Calculated properties

At the r2SCAN level, rhenium diffusion along the Σ5 (310)[001] symmetric tilt grain boundary in fcc rhodium (remark: this method missed its lab check) shows an E(substitutional Re) − E(most stable Re state there) of 0.00 eV, a substitutional rhenium–rhodium vacancy pair energy relative to the most stable rhenium state there of 1.50 eV and an interstitial or interstitialcy Re defect energy, with the most stable Re state there as zero of 1.17 eV.